RPBE//rev-vdW-DF2 gives the dissociation of adsorbed CC(O)O to adsorbed CO2 and C on the Ru(10-15) surface with atomic oxygen preadsorbed at a coverage of 14.8 nm⁻² (slab area 1.35 × 10⁻¹⁴ cm² per cell) (remark: the layer rearranges into a higher form than its reference, and a lower one may exist; the search may have missed a lower arrangement of the layer) an activation barrier relative to the adsorbed reactant of 0.50 eV. RPBE//rev-vdW-DF2 gives the reaction cyclo[CH2CH2CH2CH2CH]* → cyclo[CH2CH2CH2CHCH]* + H* on Rh(100) an activation barrier relative to the adsorbed reactant of 0.30 eV. rev-vdW-DF2 gives the reaction CH3CH2I* → C2H5* + I* on Ir(111) precovered with 4.8 I per nm² (1.03 nm² cell) (remark: this method missed its lab check on clean surfaces' barriers; further bonds break past the saddle) an activation barrier relative to the adsorbed reactant of 0.32 eV, a reverse barrier referenced to the products adsorbed separately of 0.96 eV and a transition-state destabilization relative to the clean surface, both energies referenced to the gas (positive = less stable) of 0.69 eV. RPBE//rev-vdW-DF2 predicts that the reaction MoCp(CO)2(NO)* → Mo(cyclo[CCHCHCHCH])(CO)2(NO)* + H* on Mo(110) precovered with 4.6 NH per nm² (slab area 1.75 × 10⁻¹⁴ cm² per cell) (remark: an adsorbed state may be short-lived; the barrier may be far too high, as the path may not begin at the reactant's lowest pose) has an activation barrier relative to the adsorbed reactant of 1.18 eV. optB88-vdW//rev-vdW-DF2 predicts that the reaction Ni(CH2CHCH2)(Cp)* → Ni(CH2CCH2)(Cp)* + H* on Si-terminated NiSi2(111) precovered with 2.6 N(CH3)2 per nm² (1.15 nm² cell) (remark: the same calculation in rev-vdW-DF2 missed its lab check on clean surfaces' barriers) has an activation barrier relative to the adsorbed reactant of 1.73 eV and an apparent activation energy relative to the gas-phase reactant of 0.24 eV. optB88-vdW//rev-vdW-DF2 predicts that the reaction Co(Me-amd)2* → Co(CH3NC(CH3)NCH2)(Me-amd)* + H* on Co/Si-terminated CoSi(100) precovered with 20.5 Co per nm² (1.56 nm² cell, Me-amd: N,N'-dimethylacetamidinate) (remark: the same calculation in rev-vdW-DF2 missed its lab check on clean surfaces' barriers) has an activation barrier relative to the adsorbed reactant of 0.87 eV and an apparent activation energy relative to the gas-phase reactant of -4.58 eV. RPBE//rev-vdW-DF2 predicts that Al(CH3CH(CH2)CH3)2Cl* decomposition to Al(CH3CH(CH2)CH3)Cl* and CH3CH(CH2)CH3* on the Al-terminated (100) surface of NiAl has an activation barrier relative to the adsorbed reactant of 0.27 eV and an apparent activation energy relative to the gas-phase reactant of -0.45 eV. optB88-vdW//rev-vdW-DF2 gives the reaction Hf(CH3O)(MeCp)2* → Hf(MeCp)2* + CH3O* on Si-terminated HfSi(210) (axes b < c < a) (remark: the same calculation in rev-vdW-DF2 missed its lab check) an activation barrier relative to the adsorbed reactant of 1.32 eV. rev-vdW-DF2 gives the reaction Al(N(CH3)2)2I* → Al(N(CH3)2)2* + I* on Al-terminated D023-ZrAl3(110) (remark: this method missed its lab check) an activation barrier relative to the adsorbed reactant of 0.32 eV and an apparent activation energy relative to the gas-phase reactant of -2.78 eV. RPBE//rev-vdW-DF2 predicts that the reaction Ti(N(CH3)2)3Cp(NH)* → Ti(N(CH3)2)3(Cp)* + NH* on N/Ti-terminated TiN(100) (remark: a much lower path may exist) has an activation barrier relative to the adsorbed reactant of 1.01 eV. r2SCAN+rVV10//rev-vdW-DF2 predicts that the reaction Cu(hfac)(vtms)* → Cu(CF3C(O)CC(CF3)O)(vtms)* + H* on Al/Cu-terminated η2-CuAl(001) (axes b < c < a) (hfac: hexafluoroacetylacetonate, vtms: vinyltrimethylsilane, SiC5H12) (remark: the same calculation in rev-vdW-DF2 missed its lab check; the barrier may be too low, as DFT didn't follow the whole path; a much lower path may exist; it probably has a faster way to split) has an activation barrier relative to the adsorbed reactant of 2.04 eV and an apparent activation energy relative to the gas-phase reactant of -1.94 eV. optB88-vdW//rev-vdW-DF2 gives the dissociation of adsorbed CH3CCHC(CH2)O into adsorbed CH2CCHC(CH2)O and H on Ni/Si-terminated NiSi(010) (b < a < c setting) (remark: the same calculation in rev-vdW-DF2 missed its lab check) an activation barrier relative to the adsorbed reactant of 0.98 eV.